DFT results

HSE06+D3 run on SnGeN2 (I-42d) finished: theoretical lowest direct bandgap = 1.04 eV, theoretical SOC-corrected band gap = 0.35 eV, calculated density = 6.59 g cm⁻³, E_compound − E_competing phases = 446 meV/atom
r²SCAN run on orthorhombic Ag₅Nb₈O₂₄ (P222) finished: bulk modulus B0 = 140 GPa
r²SCAN run on orthorhombic As₂Cs₃Er (Pccm), (120) facet (remark: may be polar) finished: surface energy = 0.28 J m-2
r²SCAN run on monoclinic AlCl₄In (P2₁/c), (100) facet (remark: perhaps lowered by a distortion) finished: surface energy = 0.07 J m-2
r²SCAN run on cubic FeHf (Fd-3m) finished: maximum atomic magnetic moment μ_max = 2.50 μB, Js = 0.50 T, absolute spin polarisation at the Fermi level = 18 %, energy of the lowest non-ferromagnetic order relative to the ferromagnetic state = 183 meV per magnetic atom
r²SCAN+U run on tetragonal Ni₃O₄Pb (P4/nmm) finished: calculated density = 7.10 g cm⁻³, E_compound − E_competing phases = 128 meV/atom
HSE06 with spin-orbit coupling run on NiSi5P4 (I-4) finished: Eg,dir − Eg (HSE06+SOC) = 0.63 eV, decrease in the HSE06 bandgap on including SOC = 0.01 eV
r²SCAN run on NaY2Al7C7 (P-6m2), (0001) surface (remark: may be polar) finished: surface energy = 1.04 J m-2
r²SCAN+rVV10 run on La2MgPd2 (P4/mbm) finished: volume = 24.7 A^3/atom
r²SCAN run on cubic Fe₁₂Ga₃Rh₁₆ (Fm-3m) finished: maximum atomic magnetic moment μ_max = 3.44 μB, Js = 1.48 T, absolute spin polarisation at the Fermi level = 58 %, energy of the lowest non-ferromagnetic order relative to the ferromagnetic state = 57 meV per magnetic atom
r²SCAN run on tetragonal Cd₂GeTe₄ (I-4), (103) facet finished: surface energy = 0.37 J m-2
r²SCAN+rVV10 run on monoclinic BiCsTe₂ (C2/c) finished: calculated density = 5.18 g cm⁻³, E_compound − E_competing phases = 95 meV/atom, cohesive energy (E_coh) = 2.73 eV/atom
r²SCAN+rVV10 run on orthorhombic NaSb₂Te₂ (Immm) finished: bulk modulus B0 = 37 GPa
HSE run on triclinic As₁₆Ge₇InTlZn₇ (P1) finished: magnetic moment = 0.00 μ_B/atom
r²SCAN run on orthorhombic Ru₂SnY₂ (Immm) finished: calculated density = 7.71 g cm⁻³, E_compound − E_competing phases = 46 meV/atom, cohesive energy (E_coh) = 5.32 eV/atom, total density of states (TDOS) at EF = 0.67 per eV per atom
r²SCAN+D4 run on LiB (R-3m) finished: bulk modulus B0 = 39 GPa; vs observed: LiB (P63/mmc): bulk modulus = 48 GPa